DFT results

At the PET-OMat-S (machine-learned potential) level, Ni3Pt4W2 (space group C2/m) (-1.2% uniaxial deformation along [100]) shows a V/N of 14.0 Å3/atom.
At the GGA-PBEsol level, TiCr2Ga5 (space group I4/mmm) (remark: not the ground state) shows a V/N of 14.1 Å3/atom.
According to r2SCAN meta-GGA, C5HfTi4 (space group R-3m) (-1.5% uniaxial deformation along [11-20]) has a V/N of 10.5 Å3/atom.
According to r2SCAN meta-GGA, YCuZnAl2 (space group I4mm) has a V/N of 17.6 Å3/atom.
At the r²SCAN+rVV10 level, Mn2S8TiV (space group P1) shows a V/N of 18.4 Å3/atom.
According to PET-OMat-S (machine-learned potential), ZrFeC2 (space group P4/nmm) has a V/N of 10.2 Å3/atom.
According to GGA-PBEsol, Nb4W2CoNi (space group R-3m) (+1% biaxial strain in the (0001) plane) has a V/N of 15.5 Å3/atom.
According to r²SCAN+rVV10, HfPt3Se5Te3 (space group P3m1) has a V/N of 23.7 Å3/atom.
At the GGA-PBEsol level, Fe2GeHf (space group Fm-3m) shows a V/N of 12.8 Å3/atom.
At the CHGNet 0.3.0+D3(BJ) (machine-learned potential) level, GaInSSe (space group R3m) ((0001) in-plane biaxial strain of +1.6%) shows a V/N of 25.0 Å3/atom.
According to MACE-MPA-0 (machine-learned potential), BaN2Zr (space group R-3m) ((10-10) in-plane biaxial strain of -1.6%) has a V/N of 15.8 Å3/atom.
According to GGA-PBEsol, Al10NbW (space group P312) has a V/N of 15.6 Å3/atom.